HfRuIrAl (F-43m) / rev-vdW-DF2 / lowest q = 0 optical phonon frequency ν_opt (minus sign if imaginary) 168.8 cm^-1
3R-copper indium oxide, -1.5% uniaxial strain along [11-20] / MACE-MPA-0 (machine-learned potential) / lowest q = 0 optical phonon frequency ν_opt (minus sign if imaginary) 111.7 cm^-1
Sn₃SSe₅ (No. 146), +1.2% shear strain between [1-100] and [11-20] / MACE-MPA-0+D3(BJ) (machine-learned potential) / lowest q = 0 optical phonon frequency ν_opt (minus sign if imaginary) 59.74 cm^-1
ScRhAu2 (P4/mmm), -1.5% uniaxial strain along [110] / PET-MAD-S 1.6 (machine-learned potential) / lowest q = 0 optical phonon frequency ν_opt (minus sign if imaginary) 91.98 cm^-1
Rb₂Li₂PbO₄ (No. 12) / PBEsol / lowest q = 0 optical phonon frequency ν_opt (minus sign if imaginary) 54.55 cm^-1 / direction-averaged optical dielectric constant 4.096 / zero-frequency electronic refractive index (directional average) 2.024
calcium monophosphide (CaP) (No. 189) / PBEsol / lowest q = 0 optical phonon frequency ν_opt (minus sign if imaginary) 149.5 cm^-1 / average κL at 300 K 7.808 W/mK / κph(300 K) perpendicular to the c axis 7.781 W/mK / lattice contribution to the c-axis thermal conductivity at 300 K 7.860 W/mK / average κL at 300 K (isotopically pure) 7.933 W/mK
CH₃Cl (No. 36) / r2SCAN+D3(BJ) / lowest q = 0 optical phonon frequency ν_opt (minus sign if imaginary) 72.40 cm^-1
sodium tetrathiotantalate (Na₃TaS₄) (No. 215) / PET-MAD-S 1.6 (machine-learned potential) / lowest q = 0 optical phonon frequency ν_opt (minus sign if imaginary) 75.76 cm^-1 / average κL at 300 K 2.392 W/mK / average κL at 300 K (isotopically pure) 2.395 W/mK
Pb₄Cd₂Se₅Te (No. 164), +1.5% biaxial strain in the (0001) plane / PBEsol / lowest q = 0 optical phonon frequency ν_opt (minus sign if imaginary) 27.36 cm^-1
GaAl₃As₂P₂ (No. 156) / HSE06 / lowest q = 0 optical phonon frequency ν_opt (minus sign if imaginary) 58.49 cm^-1
Sr2PdO4 (Cmmm) / LDA / lowest q = 0 optical phonon frequency ν_opt (minus sign if imaginary) 94.95 cm^-1
D022 tantalum trialuminide, -1% biaxial strain in the (001) plane / HISS+SOC / lowest q = 0 optical phonon frequency ν_opt (minus sign if imaginary) 172.6 cm^-1